Within r²SCAN, vacancy-mediated vanadium diffusion in Ti2N (dititanium nitride) (P42/mnm, tetragonal) (substitutional on the Ti site, paired with V_Ti) is found to have a magnetic moment of V at the transition state of 1.58 Bohr magnetons, a V_rel (saddle point) of -2.4 Å3, a shortest V–N separation in the transition-state geometry of 1.94 Å and a shortest V–Ti separation in the transition-state geometry of 2.52 Å.